First-principles data

low-density non-crystalline InGaZnO₄ (mass density 4.75 g/cm³), O atom (neighbours Ga at 1.86 Å (which has 4 O), Zn at 1.95 Å (4 O), In at 2.04 Å (5 O); 2.72 Å from the defect) at interstitial H (charge -1; as H on metal; nearest metals Ga at 1.7 Å, Zn at 1.7 Å, Zn at 3.4 Å, In at 3.6 Å and Zn at 3.6 Å) by DFT (r2SCAN) (remark: such values missed their lab check; a learned potential made the glass; usually not the lowest form at this charge) -> quadrupole coupling C_Q of ¹⁷O 4.87 MHz, field-gradient asymmetry η 0.52